According to r2SCAN meta-GGA, InPtRh [P6_3/mmc, #194] has a CIELAB lightness L* of 80, a color coordinate a* of 2, a b* of 4 and a chroma C* of 5.